Simulation summary

| Formula | System | Theory | Remark | Sn(attacked)–O(leaving) distance [Å] | Sn(attacked)–O(molecule) distance [Å] | Distance d(O–H) between the molecule's O and the H being transferred [Å] | Distance between the leaving O and the transferred H [Å] |
|---|---|---|---|---|---|---|---|
| a-SnO2 | reaction Sn-O + H2O → Sn-OH + H-O of one molecule with one Sn-O bond, in the pre-reaction complex at one representative 2.04 Å Sn–O bond, attacked Sn coordinated by 7 O, leaving O by 3 Sn at 109° and 133° to that bond | r2SCAN+rVV10 | a learned potential made the glass; other bonds change too | 2.07 | 3.33 | 1.02 | 2.85 |